Computed values

| Compound | Case | Theory | Remark | Result |
|---|---|---|---|---|
| anatase TiO2 (I41/amd) with Cl on 3.12% of the O sites (1.8×10²¹ cm⁻³) | periodic array of neutral dopants, at the undoped r2SCAN lattice, site symmetry m, no spin-orbit coupling | LAK on r2SCAN geometries | not checked against measurements | no. of mobile electrons per dopant atom 1 |
| α-Ga2O3 (R-3c) with Si on 6.25% of the Ga sites (2.6×10²¹ cm⁻³) | periodic array of neutral dopants, at the undoped r2SCAN lattice, no spin-orbit coupling | LAK on r2SCAN geometries | not checked against measurements | no. of mobile electrons per dopant atom 1 |
| InAlP2(P-4m2):Te_P 6.25%, 1.4×10²¹ cm⁻³ | ordered alloy, neutral dopants in a periodic supercell, undoped r2SCAN lattice parameters, without SOC | LAK on r2SCAN geometries | not checked against measurements | no. of mobile electrons per dopant atom 1 |
| wurtzite CdSe, space group P6₃mc (No. 186), doped with I at 2.78% of the Se sites (4.9×10^20 cm^-3) | neutral dopants in a periodic supercell, lattice constants fixed at the undoped r2SCAN+rVV10 values, without SOC | TASK on r2SCAN geometries | not checked against measurements | no. of mobile electrons per dopant atom 1 |
| BAs:Se (F-43m, N_Se = 5.7×10²⁰ cm⁻³, 1.56% of As sites) | non-SOC calculation, ordered array of neutral impurities, host at its undoped r2SCAN lattice constants | HSE06 on r2SCAN geometries | not checked against measurements | no. of mobile electrons per dopant atom 1; theoretical host bandgap before doping 1.821 eV |
| wurtzite CdSe, space group P6₃mc (No. 186), doped with In at 2.78% of the Cd sites (4.9×10^20 cm^-3) | neutral dopants in a periodic supercell, lattice constants fixed at the undoped r2SCAN+rVV10 values, without SOC | TASK on r2SCAN geometries | not checked against measurements | no. of mobile electrons per dopant atom 1 |
| In2O3 (Ia-3) with H on 1.04% of the O sites (4.8×10²⁰ cm⁻³) | periodic array of neutral dopants, at the undoped r2SCAN lattice, no spin-orbit coupling | r2SCAN | not checked against measurements | no. of mobile electrons per dopant atom 1 |
| Br-substituted ZnO (P63mc, O-site dopant fraction 1.39%, dopant density 5.9×10²⁰ cm⁻³) | non-SOC calculation, ordered array of neutral impurities, host at its undoped r2SCAN lattice constants | TASK on r2SCAN geometries | not checked against measurements | no. of mobile electrons per dopant atom 1 |